## Ni_Rh at the Σ3 (111)[1-10] STGB in CsCl-type RhAl, one solute atom per 0.61 nm²
DFT-PBEsol results
remark: not checked against measurements
segregation energy from a substitutional site in bulk RhAl (negative if bound) (most stable site): -0.18 eV